Task: estimate the HSE06 result for a two-dimensional (2D) nanosheet of ZrSSe (remark: doubtful).
Answer: ionisation energy 6.31 eV